Simulation summary

crystal & case & functional & remark & result \\
\hline
amorphous HfO2 on amorphous SiO2 & added O atom (bonded to 1 Si at 1.60 Å and 1 Hf at 1.96 Å with an angle of 128°; 1.4 Å into the amorphous SiO2 from the interface) at interstitial O (charge -2; 1.4 Å into the amorphous SiO2 from the interface) in a stack & HSE06 ΔSCF & atoms' shifts narrowly missed their lab check; one small model of the interface; includes a wider rearrangement of the stack; includes this model's interface dipole & core-level O 1s binding-energy shift (relative to the mean line inside the amorphous HfO2 without the defect) 0.32 eV \\
SiO₂/Si₀.₇₅Ge₀.₂₅(110) strained to Si & O atom (bonded to 1 B at 1.35 Å and 1 Si at 1.60 Å with an angle of 151°; bonded to the added B; 4.2 Å into the amorphous SiO2 from the interface) at a Si dangling bond (backed by three O) with B in place of the Si (charge 0; 4.1 Å into the amorphous SiO2 from the interface) in a stack & PBEsol ΔSCF on HSE06 geometries & atoms' shifts narrowly missed their lab check; one small model of the interface & core-level O 1s binding-energy shift (relative to the mean line inside the amorphous SiO2 without the defect) 0.02 eV; initial-state part of the O 1s shift (relative to the mean line inside the amorphous SiO2 without the defect) -0.07 eV; final-state (screening) part of the O 1s shift (relative to the mean line inside the amorphous SiO2 without the defect) 0.09 eV \\
bare (001) surface of monoclinic HfO₂ & O atom (bonded to O, and to O of the surface) of intact adsorbed O3, adsorbate coverage of 0.95 per nm² & HSE06 ΔSCF on r2SCAN+rVV10 geometries & not checked against measurements; the surface is metastable, as it has a lower form; at best metastable, as a reacted form is lower; a bond of the surface opens; less sure, as electrons probably drifted into a level that the hole pulls down & core-level O 1s binding-energy shift (relative to O bonded to O in gaseous O3) -0.93 eV \\
amorphous In-Zn oxide (In:Zn = 2:1) & O atom (of a hydroxyl; neighbours In at 2.21 Å (which has 6 O), In at 2.23 Å (5 O); H at 0.986 Å; 0.99 Å from the defect) at an O vacancy holding two H (charge +2; as one H on metal and a hydroxyl; the missing O was bonded to 4 In; nearest metals In at 1.9 Å, In at 2.0 Å, In at 2.4 Å, In at 2.6 Å and In at 3.3 Å) & LAK ΔSCF on r2SCAN geometries & a learned potential made the glass; includes a lasting rearrangement of the glass; without the cell's charged background, about 0.2 eV higher per unit of positive charge & core-level O 1s binding-energy shift (relative to its element's mean in the defect-free film) 1.43 eV \\